Calculated properties

[PBEsol at r2SCAN's lattice] zinc blende AlAs in F-43m, no. 216, Si_Al-Si_Al pair, charge 0, Cs symmetry, local vibrational mode: the 3rd highest of 6 found about its light atoms, mostly of atoms other than the defect's Si and Si, in a phonon gap (remark: its lab check passed, but had no case like this; the defect has a further local mode, which wasn't calculated): harmonic wavenumber (64-site cell, one k-point) = 315 cm-1
[PBEsol] Ir(111), with a quarter layer of O in fcc hollows (2×2), band of the symmetric Ir-O stretch of OH bonded to two Ir (one mode per cell) at the reacting site after the step Ru(EtCp)2 → C14H17Ru* + H* (Ru(EtCp)2 dissociates at a C-H bond of an ethyl's CH3), 1.0 nm² cell (remark: such values missed their lab check in r2SCAN+rVV10; the product may have lower forms): harmonic wavenumber = 417 cm-1
[r2SCAN+rVV10] sphalerite-type ZnS(110) with a 2:1 mix of molecular and dissociated (SH + H) H2S, totaling one molecule per surface Zn, loss peak (mostly the S-H stretch of weakly hydrogen-bonded SH2 bonded to Zn) in the infrared difference spectrum (after less before, reacting groups only, field normal to the surface, 20 cm-1 line width) of the step S-H* + MoO2Cl2 → S-MoO2Cl* + HCl, A_cell = 1.2 nm² (remark: the product may have lower forms): harmonic wavenumber = 2387 cm-1
[rev-vdW-DF2] Mo(110) with no preadsorbed species, band of the antisymmetric deformation of CH3 bonded to C (2 modes per cell) at the reacting site after the step Pt(MeCp)Me3 → Pt(MeCp)Me2* + Me*, A_cell = 1.1 nm² (remark: such values missed their lab check in r2SCAN+rVV10; other bonds also changed, which the equation doesn't show; the product may have lower forms): harmonic wavenumber (intensity-weighted mean) = 1419 cm-1